First-principles data

DFT-PBEsol run on Y10BC (C2/m) finished: DOS near E_F (about ±0.4 eV) = 1.339 states/eV per atom, highest Gamma-point phonon wavenumber of the calculated cell = 509.5 cm^-1
SCAN run on AlC2Hf (P4/mmm, No. 123) finished: DOS near E_F (about ±0.2 eV) = 0.576 states/eV per atom, avg. Fermi velocity v_F = 4.643 10⁵ m/s
DFT-PBEsol run on GeLa2Rh3 (R-3m, No. 166), same cell size and shape as Y2Rh3Ge finished: phonon-induced electrical resistivity parallel to the basal plane at room temperature = 32.35 μΩ-cm, phonon resistivity ρ_ph parallel to c at room temperature = 16.58 μΩ-cm, electron-phonon coupling strength λ = 0.429, electronic mean free path at room temperature = 5.795 nm
TASK run on aluminium orthovanadate (AlVO4) (P2/c, No. 13) finished: electron effective mass m* = 2.39 m₀
DFT-HSE06 run on PtV5 (Cmmm, No. 65) (remark: without LO-TO splitting) finished: highest optical phonon frequency at Γ = 349 cm^-1
DFT (LDA) run on Al4GaInP2Sb4 (Cm, No. 8) finished: m_h* (harmonic average over directions) = 0.143 m₀
DFT-HSE06 run on Cd2K2OSe2 (C2/m, No. 12) (remark: without LO-TO splitting) finished: highest optical phonon frequency at Γ = 579 cm^-1
OFR2 run on CHfSeZr (P63mc, No. 186), same cell size and shape as HfZrCS finished: DOS near E_F (about ±0.2 eV) = 0.174 states/eV per atom
AM05 run on TaVNi6 (Cmmm) (remark: doubtful: it includes the strain energy of another functional's geometry) finished: formation energy from the elements = -0.31 eV per atom
PET-OMAD-S (machine-learned potential) run on AuB2Zr2 (Cmmm, No. 65) finished: volume per atom = 13.9 Å3/atom
PET-OMat-S (machine-learned potential) run on magnesium molybdate (MgMoO4) (I41/amd, No. 141) finished: lowest ω_opt(Γ) (< 0 if imaginary) = -27.81 cm^-1
B3LYP run on ordered Ba0.75Ca0.25O (Cmmm, No. 65), same cell size and shape as Sr3CaO4 finished: theoretical minimum direct energy gap = 2.773 eV
DFT-PBEsol run on BaLaAu2Sn2 (P-3m1), +0.5% uniaxial strain along [0001] finished: volume per atom = 27.7 Å3/atom
DFT-HSE06 run on AlO3Sr (Pm-3m, No. 221), +4.5% [110]/[001] shear strain (remark: without LO-TO splitting) finished: highest optical phonon frequency at Γ = 637 cm^-1
DFT-PBEsol run on BaAu2SiTe3Se (P1), +1.6% uniaxial strain along [100], other dimensions held (remark: without LO-TO splitting) finished: highest optical phonon frequency at Γ = 372 cm^-1
DFT-r2SCAN run on HgPbS (Pmn21) finished: volume per atom = 30.8 Å3/atom